DFT results

- orthorhombic CrRh₅ (Cmmm, No. 65): r²SCAN bulk modulus B0 241 GPa
- rhombohedral In₂Lu₂S (R3̄m, No. 166): GGA-PBEsol bulk modulus B0 67 GPa
- monoclinic BiCoK₃MgO₆ (C2, No. 5): SevenNet-l3i5 (machine-learned potential) bulk modulus B0 77 GPa
- KNaIn2I2Br2 (P2/m): PET-OMAD-S (machine-learned potential) bulk modulus B0 17 GPa
- cubic InRuZnZr (F4̄3m, No. 216): GGA-PBEsol bulk modulus B0 149 GPa
- tetragonal Bi₂O₂Se (bismuth oxyselenide) (I4/mmm, No. 139): PET-OMAD-S (machine-learned potential) bulk modulus B0 84 GPa
- rhombohedral BiI₆InRb₂ (R3, No. 146): PET-OMAD-S (machine-learned potential) bulk modulus B0 13 GPa
- rhombohedral Ge₂Sn₃ (R3m, No. 160): GFN1-xTB (tight binding) bulk modulus B0 63 GPa
- tetragonal MoTa₄ (I4/m, No. 87): PET-OMAD-S (machine-learned potential) bulk modulus B0 190 GPa
- tetragonal MgSc₈ZnZr₂ (I4/mmm, No. 139): GGA-PBEsol bulk modulus B0 64 GPa
- cubic HgMg₃S₄ (P4̄3m, No. 215): GGA-PBEsol bulk modulus B0 58 GPa
- tetragonal Mo₆NbTa (P4/mmm, No. 123): HSE bulk modulus B0 266 GPa
- tetragonal GaIr₂Ta (I4/mmm, No. 139): GGA-PBEsol bulk modulus B0 279 GPa
- tetragonal AlPd₂Zn (P4/mmm, No. 123): HSE bulk modulus B0 151 GPa
- cubic PbPdTi₆ (Pm3̄, No. 200): PET-OMAD-S (machine-learned potential) bulk modulus B0 122 GPa
- CdHg2SeTe2 (I-4m2): PBEsol+SOC bulk modulus B0 45 GPa
- cubic CuInIrZr (F4̄3m, No. 216): HSE bulk modulus B0 164 GPa
- tetragonal HfNiTi₂ (P4/mmm, No. 123): HSE bulk modulus B0 133 GPa
- NiZnSi (Imma): GGA-PBEsol bulk modulus B0 139 GPa
- tetragonal Ag₂CdZn (I4̄m2, No. 119): MACE-MPA-0 (machine-learned potential) bulk modulus B0 71 GPa
- monoclinic AsGaIn₂P₂ (Cm, No. 8): PET-OMat-S (machine-learned potential) bulk modulus B0 40 GPa
- rhombohedral S₂ScTl (R3̄m, No. 166): GGA-PBEsol bulk modulus B0 58 GPa
- orthorhombic Ba₆Ca₂SrZn₃ (Cmm2, No. 35): PET-OMAD-S (machine-learned potential) bulk modulus B0 13 GPa
- tetragonal Ge₃PtY (I4mm, No. 107): PET-OMat-S (machine-learned potential) bulk modulus B0 94 GPa